First-principles data

compound & symmetry & theory & result \\
\hline
In1 Mg5 Pd4 & P4/mmm & r2SCAN & ε$_2$ at 0.5 eV excluding the intraband (Drude) term 82; ε$_2$ at 0.75 eV excluding the intraband (Drude) term 50; ε$_2$ at 1 eV excluding the intraband (Drude) term 32; ε$_2$ at 1.25 eV excluding the intraband (Drude) term 21; ε$_2$ at 1.5 eV excluding the intraband (Drude) term 18; ε$_2$ at 2 eV excluding the intraband (Drude) term 13 \\
PbSiF$_6$ (lead silicofluoride) & R$\bar{3}$m & r2SCAN & r²SCAN energy gap without spin-orbit interaction 6.69 eV \\